First-principles data

O interstitial near the amorphous SiO2/amorphous InGaZnO4 interface, 1.8 Å into the amorphous SiO2 from interface 1, bonded to 2 Si at charge +2, bonded to 2 Si at charge -2 by HSE06 hybrid DFT (remark: one site in one model) → total spin moment in charge state -1 1 μ_B, shortest bond length of the O atom, to Si, charge state -1 1.606 angstrom, Q(O) from IAO analysis, charge state -1 -0.90 e, maximum Hirshfeld spin moment on a single atom (O), charge state -1 0.69 μ_B